CuMnAs in P4/nmm, -1% biaxial strain in the (001) plane
functional: CHGNet 0.3.0 (machine-learned potential)
remark: not the ground state
atomic volume: 14 Å³ per atom

NaSr2LaSe4 in P2/m
functional: PBEsol
ΔEf: -1.9 eV/atom

VTi2Se6 in R-3, on the lattice of SnTi2Se6
functional: r²SCAN+D3(BJ)
min. optical phonon freq. at Γ (imag. as negative): 82.63 1/cm

HfTiCN in R3m, on the lattice of VTiCN
functional: HSE06
theoretical energy gap: 0.0 eV

Cs2Na2OAt2 in I4/mmm
functional: PBE0
remark: without LO-TO splitting
highest Γ-point phonon frequency: 301 1/cm

MgAl2O4 spinel in Fd-3m, -0.8% biaxial strain in the (111) plane
functional: PET-MAD-S 1.6+D3(BJ) (machine-learned potential)
average κL at 300 K: 39.02 W/m-K
κL perpendicular to c at 300 K: 38.56 W/m-K
c-axis κ_lat at 300 K: 39.95 W/m-K
Tr(κL)/3 at 300 K with zero isotopic mass variance: 39.64 W/m-K
lab value: unstrained MgAl2O4 (spinel, Fd-3m): thermal conductivity 14.6 W/(m K) (298 K), thermal conductivity 15.1 W/(m K) (ceramic), thermal conductivity 14.6 W/(m K) (300 K)

InGa3Sb2As2 in R3m
functional: PBEsol
ΔEf: -0.2 eV/atom

CuAgIn2Se2Te2 in P1, +0.75% shear strain between [010] and [100]
functional: r2SCAN
remark: without LO-TO splitting
highest Γ-point phonon frequency: 199 1/cm